Computed values

r2SCAN meta-GGA gives heavily doped SiGe (F-43m) with 3.12% substitution of Si by Mn ([Mn] = 7.3×10²⁰ cm⁻³) (ordered alloy, periodically repeated neutral dopants, lattice constants fixed at the undoped r2SCAN values, no SOC) (remark: not checked against measurements; its carriers are neither clearly free nor bound) an energy of the L valley above the CBM (undoped) of 0.421 eV and a doping-induced shift of the L valley relative to the conduction band edge of 0.026 eV.
RPBE//rev-vdW-DF2 gives the loss of one F atom from adsorbed SiF2N(CH3)2 to the Co/Si-terminated CoSi2(110) surface, leaving SiFN(CH3)2* and F* (remark: the top lies below the separated reactants or products) an activation barrier relative to the adsorbed reactant of 0.35 eV.